First-principles data

MgCu2-type ScNi$_{2}$, r²SCAN geometry by PBEsol + Boltzmann transport with a constant relaxation time (remark: the same calculation in r2SCAN missed its lab check on Hall coefficients for a constant mean free path) → ordinary Hall coefficient R$_{0}$ in the weak-field limit at 295 K (negative for electron-like carriers) 3.73 ×10⁻¹⁰ m³/C
Nb$_{3}$S$_{4}$ [P6$_{3}$/m, hexagonal], r²SCAN geometry by PBEsol + Boltzmann transport with a constant mean free path (remark: the same calculation in r2SCAN missed its lab check; the mean Hall coefficient's sign depends on the scattering that is assumed; so anisotropic that a polycrystal's value can lie far from the mean) → ordinary R$_{H}$ (B ∥ a, B → 0, 295 K) 2.68 ×10⁻¹⁰ m³/C, ordinary part of the weak-field Hall coefficient at 295 K for H//c (R$_{H}$ < 0 if electron-like) 4.02 ×10⁻¹⁰ m³/C, ordinary ⟨R$_{H}$⟩ (295 K, B → 0, orientation average) 3.13 ×10⁻¹⁰ m³/C
Zr$_{3}$Al$_{4}$C$_{6}$ [R$\bar{3}$m, rhombohedral], r²SCAN geometry by HSE06 + Boltzmann transport with a constant mean free path (remark: the same calculation in r2SCAN missed its lab check; a component's sign depends on the scattering that is assumed; may not be converged; so anisotropic that a polycrystal's value can lie far from the mean) → ordinary R$_{H}$ (B ∥ a, B → 0, 295 K) 15.8 ×10⁻¹⁰ m³/C, ordinary part of the weak-field Hall coefficient at 295 K for H//c (R$_{H}$ < 0 if electron-like) 1.28 ×10⁻¹⁰ m³/C, ordinary ⟨R$_{H}$⟩ (295 K, B → 0, orientation average) 10.9 ×10⁻¹⁰ m³/C
cubic TaN, r²SCAN geometry by LAK + Boltzmann transport with a constant mean free path (remark: the same calculation in r2SCAN missed its lab check; the lattice has imaginary phonons at 295 K in one or more functionals) → ordinary Hall coefficient R$_{0}$ in the weak-field limit at 295 K (negative for electron-like carriers) -0.456 ×10⁻¹⁰ m³/C
pyrite-type RhTe$_{2}$, r²SCAN geometry by r2SCAN+SOC + Boltzmann transport with a constant mean free path (remark: the same calculation in r2SCAN missed its lab check) → ordinary Hall coefficient R$_{0}$ in the weak-field limit at 295 K (negative for electron-like carriers) -2.19 ×10⁻¹⁰ m³/C
Pt$_{3}$Bi$_{2}$Se$_{2}$ [I2$_{1}$3, cubic], r²SCAN geometry by LAK + Boltzmann transport with a constant mean free path (remark: the same calculation in r2SCAN missed its lab check) → ordinary Hall coefficient R$_{0}$ in the weak-field limit at 295 K (negative for electron-like carriers) 1.85 ×10⁻¹⁰ m³/C
TaNiB [Cmcm], r2SCAN structure, axes c < a < b by HSE06 + Boltzmann transport with a constant relaxation time (remark: the same calculation in r2SCAN missed its lab check on Hall coefficients for a constant mean free path; a component's sign depends on the scattering that is assumed; so anisotropic that a polycrystal's value can lie far from the mean) → ordinary R$_{H}$ (B ∥ a, B → 0, 295 K) 3.42 ×10⁻¹⁰ m³/C, ordinary Hall effect (OHE) coefficient in a weak b-axis magnetic field at 295 K (negative for electrons) -0.974 ×10⁻¹⁰ m³/C, ordinary part of the weak-field Hall coefficient at 295 K for H//c (R$_{H}$ < 0 if electron-like) 4.34 ×10⁻¹⁰ m³/C, ordinary ⟨R$_{H}$⟩ (295 K, B → 0, orientation average) 2.26 ×10⁻¹⁰ m³/C
SrAu$_{2}$ [Imma, orthorhombic], r2SCAN-relaxed structure, a < b < c by HSE06 + Boltzmann transport with a constant relaxation time (remark: the same calculation in r2SCAN missed its lab check on Hall coefficients for a constant mean free path) → ordinary R$_{H}$ (B ∥ a, B → 0, 295 K) -3.65 ×10⁻¹⁰ m³/C, ordinary Hall effect (OHE) coefficient in a weak b-axis magnetic field at 295 K (negative for electrons) -0.711 ×10⁻¹⁰ m³/C, ordinary part of the weak-field Hall coefficient at 295 K for H//c (R$_{H}$ < 0 if electron-like) -2.45 ×10⁻¹⁰ m³/C, ordinary ⟨R$_{H}$⟩ (295 K, B → 0, orientation average) -2.27 ×10⁻¹⁰ m³/C